Task: estimate the PBEsol result for ordered Ta2W2.5Mo0.5 (110) (P4/mmm) (d_slab = 9.0 Å).
Answer: workfunction 4.77 eV

Task: estimate the PBEsol result for Mn2FeAs (F-43m).
Answer: lattice parameter along the a axis 5.632 Å

Task: estimate the PBEsol result for the (110) surface of Fr2TeS2 (Cmc21) (6.4 Å film).
Answer: conduction band minimum below the vacuum level 1.82 eV

Q: What does r²SCAN+D3(BJ) give for a sheet of ZrS2 (R-3m) (1 layer)?
A: The direction-averaged hole mass m_h (harmonic mean) is 0.281 m_0.

Q: What does HSE06 give for TiIrPt (P63/mmc)?
A: The electronic DOS in a window of about ±0.2 eV centered on the Fermi energy is 0.454 states/eV per atom.

Task: estimate the r²SCAN result for Pb substituting for Ag in KAgSe (P4/nmm) (1 in 8).
Answer: ΔE_sub 1.32 eV

Q: What does SOGGA give for the (001) surface of Nb2V2C3 (C2/m) (10.0 Å film)?
A: The workfunction is 3.79 eV.

Task: estimate the revPBE0 result for the neutral sodium vacancy (next to 4 Bi, 1 Cs and 6 Na) in ordered Cs0.5Na2.5Bi (P3m1) (calculated in a cell of 32 atoms) (remark: doubtful).
Answer: theoretical widest DOS gap near the Fermi level E_F 0.640 eV and theoretical occupied-unoccupied gap 0.640 eV